First-principles data

PBE+D3(BJ) run on CdZnSSe [#156], +2.4% (0001) biaxial strain finished: strain energy = 8.686 meV/atom, ⟨σ∥⟩ (tension positive) = 2.397 GPa
SevenNet-0 (machine-learned potential) run on TaReS2Te2 [#44], -1.5% (010) biaxial strain (remark: doubtful: it relaxed to a cell whose proportions differ from the given one's by over 8%) finished: volume = 23.3 Å^3/atom
DFT (PBEsol) run on platinum(IV) selenide, 2D slab finished: lowest zone-centre optic mode frequency (negative when imaginary) = 178.5 cm-1
r2SCAN meta-GGA run on stannic sulfide, 2D slab, in-plane εxx = εyy = +3% finished: electron affinity (EA) = 5.31 eV
DFT (PBEsol) run on Ru2CoPdSi8 [R-3m] finished: near-Fermi-level density of states (DOS, window half-width ≈ 0.4 eV) = 0.401 states/eV per atom
SevenNet-0 (machine-learned potential) run on CaMnFeP2 [#119] finished: lowest zone-centre optic mode frequency (negative when imaginary) = 158.3 cm-1
DFT (PBEsol) run on Li2CdSn [Fm-3m] finished: crystallographic density Dx = 5.624 g/cm^3, nearest-neighbor distance averaged over all atoms = 2.864 Å, unit-cell parameter a = 6.614 Å, average Sn-site bond length (8 nearest neighbors) = 2.864 Å
rev-vdW-DF2 run on VPt2Se6 [#164], at the lattice parameters of VSn2Se6 finished: magnetic moment per atom = 0.14 μ_B/atom
PET-MAD-S 1.6 (machine-learned potential) run on W2MoS3Se3, 2D slab, uniaxially strained in-plane by +3.6%, normal to a shortest lattice vector, remaining dimensions unchanged finished: strain energy = 15.45 meV/atom, in-plane uniaxial stress (+ tensile, − compressive) = 4.291 N/m
rSCAN run on L12 MnZn3 [#221] (remark: not the ground state) finished: near-Fermi-level density of states (DOS, window half-width ≈ 0.2 eV) = 0.478 states/eV per atom, mean Fermi speed = 6.678 10⁵ m/s, spin polarization near the Fermi level = -42.64 %, largest single-site spin moment (m_max) = 3.454 μB [measured: MnZn3 (α): ordered moment = 2.5 μB (for Mn, neutron diffraction)]
SevenNet-0+D3(BJ) (machine-learned potential) run on InGaTe2 [#187] finished: elastic stiffness c44 = 3.69 GPa
DFT (PBEsol) run on RuCo3Si8 [R-3m], at 6 GPa finished: near-Fermi-level density of states (DOS, window half-width ≈ 0.4 eV) = 0.336 states/eV per atom
DFT (PBE) run on SnSiO4 [C2221], +0.8% uniaxial strain along [100] (remark: without LO-TO splitting) finished: highest optical phonon frequency at Γ = 1023 cm-1
DFT (PBEsol) run on PbGe4S5 [#139], at the lattice parameters of PbSn4S5 finished: nearest-neighbor distance averaged over all atoms = 2.506 Å, average Ge-site bond length (6 nearest neighbors) = 2.872 Å
DFT (PBEsol) run on CdTaSbO6 [#216] (remark: doubtful: the gap is so narrow that the bands may be crossed or inverted) finished: calculated lowest direct band-gap energy E_dir = 0.131 eV
r2SCAN meta-GGA run on K4CoGe2O7 [P-1] finished: largest single-site spin moment (m_max) = 2.630 μB
DFT (PBE) run on Ta6Mn4Au5 [#58] finished: largest single-site spin moment (m_max) = 3.170 μB
DFT (PBE) run on B-phase vanadium(IV) oxide, +2% (100) biaxial strain finished: magnetic moment per atom = 0.33 μ_B/atom
GFN1-xTB (tight binding) run on AlB3N3As [#44] (remark: doubtful: it relaxed to a cell whose proportions differ from the given one's by over 8%) finished: lowest zone-centre optic mode frequency (negative when imaginary) = -185.8 cm-1
GFN1-xTB (tight binding) run on AgCuHgI4 [#16], -1% (001) biaxial strain finished: calculated E_gap = 2.96 eV
PET-OMAD-S+D3(BJ) (machine-learned potential) run on In6PAs4Sb [#6] finished: Voigt–Reuss–Hill shear modulus = 23.88 GPa, Hill-averaged Young's modulus = 62.88 GPa, Voigt-Reuss-Hill Poisson ratio ν_VRH = 0.317, Vickers hardness predicted by an empirical model = 3.606 GPa, longitudinal sound speed in the polycrystalline material = 3.959 km/s, S-wave velocity of the polycrystalline material = 2.051 km/s
AM05 run on SnGe [#156], -2.4% (0001) biaxial strain finished: calculated E_gap = 0.00 eV
HSE06 hybrid DFT run on Al2AsSb [#156] finished: calculated lowest direct band-gap energy E_dir = 0.911 eV
DFT (PBEsol) run on SnSi5 [#156] finished: elastic stiffness c44 = 43.69 GPa, Voigt-Reuss-Hill Poisson ratio ν_VRH = 0.256, Vickers hardness predicted by an empirical model = 6.965 GPa, longitudinal sound speed in the polycrystalline material = 6.592 km/s, S-wave velocity of the polycrystalline material = 3.777 km/s, Debye characteristic temperature from elastic data = 444.6 K
HSE06 hybrid DFT run on boron monoarsenide [#216], at the lattice parameters of BP finished: calculated E_gap = 1.69 eV [measured: unstrained BAs (F-43m): band gap = 1.8 eV (approximate value)]
DFT (PBEsol) run on CuBiS2 [#156] finished: crystallographic density Dx = 6.210 g/cm^3, nearest-neighbor distance averaged over all atoms = 2.381 Å, unit-cell parameter a = 3.818 Å, c-axis length = 7.131 Å, average distance from the S site to its first coordination shell = 2.253 Å [measured: CuBiS2 (emplectite, Pnma): density = 6.38 g/cm³]
DFT-LDA run on GeSSe [#156] (remark: without LO-TO splitting) finished: highest optical phonon frequency at Γ = 352 cm-1
SevenNet-l3i5 (machine-learned potential) run on CoHgAsBr [#156] finished: Voigt–Reuss–Hill shear modulus = 7.22 GPa, Hill-averaged Young's modulus = 19.90 GPa, elastic stiffness c11 = 38.52 GPa, elastic stiffness c12 = 21.85 GPa, elastic stiffness c13 = 16.69 GPa, elastic stiffness c33 = 58.76 GPa
PET-OMAD-S (machine-learned potential) run on LaRe3Si2 [#191] finished: volume = 16.9 Å^3/atom
r2SCAN meta-GGA run on TiNb3Co8 [P-4m2] (remark: doubtful: it includes the strain energy of another functional's geometry) finished: heat of formation = -0.04 eV per atom
PBEsol+U run on CaTi2O4 [#63], ε = +1.6% along [010], all other strain components zero finished: near-Fermi-level density of states (DOS, window half-width ≈ 0.4 eV) = 0.382 states/eV per atom
GLLB-SC run on tetragonal zirconium(IV) oxide, (001) biaxial strain, ε∥ = +3.6%, ε⊥ = 0 finished: calculated lowest direct band-gap energy E_dir = 6.510 eV [measured: ZrO2 (tetragonal, P42/nmc): smallest direct gap = 5.87 eV (film, nanostructure, 5 nm layers in Al2O3 nanolaminate, Al2O3 absorption subtracted, optical transmission and reflection)]